First-principles data

## Zr2Pt2S3Se5 (Pm)
r2SCAN+rVV10 results
computed band gap: 0.3 eV

## tetragonal Y2Rh2Au(100) (No. 127), film 10.7 angstroms in thickness
MACE-MPA-0 (machine-learned potential) results
surface energy σ: 1.3 J/m2